{"formula": "monoclinic ZrO2", "sg": "P21/c", "case": "C on O's site next to Sr on Zr's site, charge +1, spin 1/2, on the O site with 3 Zr at a mean 2.09 Å, about C1 symmetry", "xc": "DFT-HSE06", "remark": "this charge is never the stable one", "summed spin population Σρ(C) [electrons]": 0.56, "summed spin population Σρ(O) [electrons]": 0.29, "summed spin population Σρ(Sr) [electrons]": 0.01, "summed spin population Σρ(Zr) [electrons]": 0.14}
{"formula": "4H-SiC", "case": "Rh dopant on a Si site, 4H polytype, Si(h) site, q = -2, S = 3/2, ~C_3v", "xc": "PBEsol on HSE06 geometries", "summed spin population Σρ(C) [electrons]": 1.25, "summed spin population Σρ(Rh) [electrons]": 1.14, "summed spin population Σρ(Si) [electrons]": 0.62}
{"formula": "quartz (SiO₂)", "sg": "#154", "case": "C dopant on a Si site adjacent to an interstitial Na atom, 0 charge state, S = 1/2, symmetry close to C1", "xc": "DFT-HSE06", "summed spin population Σρ(C) [electrons]": 0.67, "summed spin population Σρ(Na) [electrons]": 0.01, "summed spin population Σρ(O) [electrons]": 0.29, "summed spin population Σρ(Si) [electrons]": 0.03}
{"formula": "cubic diamond (C)", "case": "substitutional S atom, spin-1/2 center with charge -1 and roughly C_2v symmetry", "xc": "DFT-HSE06", "remark": "probably depends on the cell's size", "summed spin population Σρ(C) [electrons]": 0.73, "summed spin population Σρ(S) [electrons]": 0.27}
{"formula": "β-Si₃N₄", "case": "C dopant on a Si site adjacent to a Ti dopant on a Si site, -3 charge state, S = 1/2, symmetry close to C1", "xc": "PBEsol on HSE06 geometries", "summed spin population Σρ(C) [electrons]": 0.00, "summed spin population Σρ(N) [electrons]": 0.10, "summed spin population Σρ(Si) [electrons]": 0.07, "summed spin population Σρ(Ti) [electrons]": 0.83}
{"formula": "Hf1 O4 Zr1", "sg": "#7", "case": "C dopant on an O site adjacent to a Si dopant on a Hf site, spin-1/2 center of approximate C1 symmetry in the +1 charge state, on the O site bonded to 2 Hf and 1 Zr (mean bond length 2.11 Å), polar o-phase, Hf and Zr ordered on alternate (001) planes", "xc": "PBEsol on HSE06 geometries", "summed spin population Σρ(C) [electrons]": 0.69, "summed spin population Σρ(Hf) [electrons]": 0.02, "summed spin population Σρ(O) [electrons]": 0.24, "summed spin population Σρ(Si) [electrons]": 0.03, "summed spin population Σρ(Zr) [electrons]": 0.02}